compound  symmetry  case  theory  remark  result
YIn3S6  P2_1/m  interstitial sulfur, in the growth that favours it most  r2SCAN with HSE06 band edges  -  formation energy with Fermi level in mid gap 1.44 eV
zircon-type ZrSiO4  -  titanium interstitial migration, q = +2, unpaired electrons: 2  RPA+ on r2SCAN's orbitals  this method missed its lab check  migration barrier (along [0 0 1]) 0.34 eV
stannite-type Cu2HgSiTe4  -  (1 0 1)-oriented surface, top layer half a layer of Hg, then Te  r2SCAN+rVV10  -  surface energy 0.51 J/m²
indium(III) selenide (In2Se3)  Cc  fluorine-for-selenium substitution, site 4a at 0.12 0.42 0.35  r2SCAN+rVV10 with HSE06 band edges  -  unpaired electrons (charge +1) 0.00; unpaired electrons (charge 0) 1; unpaired electrons (charge -1) 0.00